Computed values

Calculations on triclinic C18H15NO2 (P-1, no. 2) with r2SCAN+rVV10 shifted to the HSE06 gap yield a direct absorption onset at α = 1 μm⁻¹ of 3.93 eV, a calculated E_onset − Eg of 0.04 eV, a direct absorption onset at α = 10 μm⁻¹ of 3.96 eV, a direct optical absorption coefficient α at λ = 589 nm of 0.00 per μm and a limiting efficiency of a 0.5-micrometre-thick solar cell based on the direct absorption spectrum of 0.1 %. With r2SCAN+rVV10, we obtain for tetragonal Tl2RbCsCl8 (I-4, no. 82) an ab-plane effective electron mass of 0.85 m₀ and an effective mass of electrons along the crystallographic c axis of 0.99 m₀.